r2SCAN+rVV10 gives the reaction MoOCl4 → MoOCl3* + Cl* at a full inhibitor layer of 3-hexyne (bound by hexyne → C6H9* + ½ H2; 2.8 per nm²), less one molecule per cell, on bare TiN(100) surface (1.78 nm² of surface per supercell) (remark: its electronic state is in doubt) a reacting Mo-Cl distance at the transition state of 3.44 Å and a reacting Cl-Ti distance at the transition state of 2.80 Å.